Simulation summary

Compound & Space group & System & Theory & Energy relative to the unstrained structure [meV atom⁻¹] & Average in-plane stress (σ$_{xx}$ + σ$_{yy}$)/2 (tensile > 0) [GPa] \\
\hline
GaIn$_2$ScO$_6$ & R3 & -3.6% (0001) biaxial strain & r²SCAN+D3(BJ) & 36.40 & -14.38 \\
SnSSe & Cm & -0.8% (001) biaxial strain & PET-OMat-S+D3(BJ) (machine-learned potential) & 1.298 & -1.112 \\